At the DFT-PBEsol level, rhombohedral Bi2FeO6Sc (space group R3) (biaxially strained by +2% in the (0001) plane) (remark: not the ground state; doubtful) shows a hole mass (harmonic mean over directions) of 3.303 m_e.
According to DFT-PBE, orthorhombic MnW (space group Cmmm) has an energy of formation of 0.12 eV/atom.